We ran r2SCAN+rVV10 on Rb₂TlAuS₂ in C2, no. 5 and found that its shear modulus is 5 GPa and its Young's modulus is 14 GPa. We ran HSE06 on K₂NaOsO₆ in Fmm2, no. 42 and found that its volume is 14.9 Å³ per atom. When K₃In₇Cl₁₀ in P1, no. 1 is calculated with PBEsol, the volume is 32.7 Å³ per atom. We ran r2SCAN on RbKCr₂Se₂ in P4mm, no. 99 and found that its largest atomic moment is 3.85 μB, its magnetisation is 0.00 T, its size of the spin polarisation at Fermi level is 0.0 % and its lead of parallel spins over the best other order is -370 meV per magnetic atom. When Si₃B₃O₉(BO₃) in P1, no. 1 is calculated with PBE, the calculated band gap is 6.25 eV. When NaF(BF4) in P-1 is calculated with r2SCAN, the density is 2.09 g/cm³, the energy above competing phases is 26 meV/atom and the cohesive energy is 4.37 eV/atom. We ran r2SCAN on Np₂Ir₃Sn in P6₃/mmc, no. 194 and found that its calculated band gap is 0.00 eV. When Ba5NiSn2 in Fmmm is calculated with r2SCAN, the calculated band gap is 0.00 eV.